Simulation summary

gaseous ZnMe2(NMe3), name: dimethyl(trimethylamine)zinc / ωB97M-V without VV10//ωB97X-D3(BJ) / μ: 3.60 D
interstitial Al solute atom in hydrogenated amorphous silicon carbonitride SiCN:H (39% H), charge +1, mean over cells / PBEsol on r2SCAN geometries (remark: not checked against measurements; the glass is a bond-switching model; a lower path may be missing) / E_m (10 Å, from lowest-energy site): 3.09 eV
gaseous (CH3)2CHNCH / ωB97M-V//ωB97X-D3(BJ) (remark: not checked against measurements) / electron affinity (adiabatic): 0.66 eV
dissociation of adsorbed cyclo[CH(O)CHCHCHCHCH] into cyclo[CCHCH(O)CHCHCH]* and H* on Rh(211) / r2SCAN+rVV10//rev-vdW-DF2 (remark: the same calculation in rev-vdW-DF2 missed its lab check; the slab's lower magnetic state isn't used) / E_a from the adsorbed reactant: 0.91 eV
Si(111), with one H on each top Si atom, etch step (*Si)SiH3 + H2O(g) → *SiH + SiH3(OH)(g) (H2O breaking the last Si-Si back bond), 1.15 nm² cell / transition-state theory on ωB97M-V//r2SCAN+rVV10 (remark: r2SCAN+rVV10 missed its lab check on barriers) / log10 of the pseudo-first-order rate constant in s⁻¹ per free site, from the gas at 1 Torr and 25 °C: -21.2 / log10 of the pseudo-first-order rate constant in s⁻¹ per free site, from the gas at 1 Torr and 250 °C: -11.2 / log10 of the pseudo-first-order rate constant in s⁻¹ per free site, from the gas at 1 Torr and 600 °C: -5.7 / log10 k_ads→TS (s⁻¹) at 25 °C, adsorbed state as reactant: -14.6
polar o-phase (Pca21) HfO2 (110) film with 8 layers of metal ions and vacuum on both sides, polar axis c, with 3 × (O replaced by 2 F) on each face per 36 Å² cell / r2SCAN+rVV10 (remark: not checked against measurements; it may have no barrier to the lower form; only metastable; the k-mesh can miss a band edge) / bulk-referenced electron affinity (average of the two surfaces): 4.95 eV
diamond-cubic Ge [Fd-3m], Ba substitutional / G₀W₀@r2SCAN + r2SCAN relaxation energies (remark: an unsure finite-size correction; a charge may not be stable; not converged with the cell's size; spin-orbit coupling matters here, and is left out; not checked against measurements) / ε(2−/−) − E_v: 0.60 eV
zinc-blende GaAs [F-43m], Pb substituting for Ga, charge +1 / r2SCAN / isotropic on-site force constant of Pb: 10.3 eV/Å²
polar orthorhombic (space group No. 29) ZrO2 co-substituted with La (12.5% of cation sites) and Ti (6.25% of cation sites) plus compensating O-site vacancies (3.12% of O sites), stress-free, one quasi-random Zr26La4Ti2O62 cell, uniform polarization reversal through the tetragonal structure / r2SCAN+rVV10 (remark: not checked against measurements; the polar phase is strongly distorted; the tetragonal structure is distorted; the reversed state isn't stable) / barrier height to the tetragonal (t) phase: 9.7 meV per formula unit
Mo(110) slab, initially bare, with N surface coverage of 7.2 atoms per square nanometre, 0.84 nm² cell / r2SCAN+rVV10 / mean QTAIM (Bader) atomic charge of added N bonded to 3 Mo: -1.26 e / mean bonded N-Mo interatomic distance, added N attached to 3 Mo: 1.956 Å
amorphous Al2O3 with 7.2×10¹⁴ OH/cm², W(CO)6 adsorbed on a full inhibitor layer of (dimethylamino)trimethylsilane (bound by SiMe3(NMe2) + H* → SiC3H9* + C2H7N; 2.7 per nm²), 1.11 nm² cell / ωB97M-V//r2SCAN+rVV10 (remark: not checked against measurements; one patch of a glass that a learned potential made; the slab has a lower form) / E_ads of the molecule (negative = bound): -0.69 eV
amorphous SiO2 with 4.1×10¹⁴ OH/cm², reaction O-H* + HfCp(NMe2)3 → O-Hf(C5H5)(NMe2)2* + HNMe2 (HfCp(NMe2)3 = (cyclopentadienyl)tris(dimethylamido)hafnium) at a full inhibitor layer of 1,2,4-triazole (bound by triazole + OH* → C2H2N3* + H2O; 3.4 per nm²), less one molecule per cell,, 1.45 nm² cell, gas at 10 Pa / transition-state theory on HSE06-D3(BJ)//r2SCAN+rVV10 (remark: not checked against measurements; from a constrained structure, not a true saddle; one patch of a glass that a learned potential made; the slab has a lower form; with estimated vibrations) / Arrhenius activation energy of the reaction from the adsorbed state at 250 °C: 0.63 eV / base-10 logarithm of the unimolecular rate constant from the adsorbed state in s⁻¹ at 250 °C: 4.1 / log10 of the back-reaction rate constant in s⁻¹ at 250 °C: 1.1 / log10 of the reaction probability at 250 °C: -6.6
low-density non-crystalline InGaZnO4 (mass density 5.24 g/cm³), O atom (bonded to 2 In, 1 Ga and 1 Zn; 2.70 Å from the defect) at interstitial H (charge -1; as a hydroxyl; nearest metals Ga at 2.4 Å, Zn at 2.5 Å, Zn at 2.5 Å, In at 2.6 Å and In at 3.1 Å) / r2SCAN (remark: not checked against measurements; a learned potential made the glass; metals trap two of the electrons, and in HSE06 such forms are almost never as stable as charge +1; includes a lasting rearrangement of the glass; without the cell's charged background, about 0.2 eV higher per unit of positive charge; with the core hole its sign may differ) / initial-state contribution to the O 1s binding energy shift from the average over O atoms in the defect-free film: 0.06 eV / ΔE_B(O 1s, initial state) with respect to the same site in the defect-free cell: -0.70 eV
wurtzite GaN [P63mc], Ga on N's site, charge +3, spin 1/2, about Cs symmetry, nucleus: N with 4 Ga at 1.85 to 1.97 Å, 3.49 Å from the atom with the most spin, mean of 2 alike / r2SCAN on HSE06 geometries (remark: this charge is never the stable one) / ¹⁴N quadrupole coupling constant e²qQ/h: 0.69 MHz / Voronoi spin population of the atom: 0.033 electrons
fluorinated rutile TiO2(110), with 5.2 terminal F and 5.2 bridging F per nm², surface Ti atom (bonded to 4 O and 2 F; 1.9 Å below the surface's top heavy atom; one of 6 alike) / HSE06 ΔSCF on r2SCAN+rVV10 geometries (remark: its lab check passed, but had no case like this; one of several forms of this termination; the surface is metastable, as it has a lower form; its calibration, in a metal, may not carry over; less sure, as electrons probably drifted into a level that the hole pulls down; functionals disagree widely; less sure for a transition metal in a compound) / vacuum-referenced Ti 2p3/2 core-level binding energy calibrated against one experimental peak: 466.21 eV
amorphous 1:1:2 indium-gallium-zinc oxide, O atom (bonded to 1 Ga and 2 Zn; to 2 Ga and 1 Zn without the defect; 3.53 Å from the defect) at an O vacancy (charge 0; the missing O was bonded to 2 Ga and 1 Zn; nearest metals Ga at 1.4 Å, Ga at 1.4 Å, Zn at 2.1 Å, In at 3.1 Å and Zn at 3.2 Å) / r2SCAN (remark: such values missed their lab check; a learned potential made the glass) / C_Q (e²qQ/h) of ¹⁷O: -4.22 MHz / quadrupole asymmetry parameter η: 0.86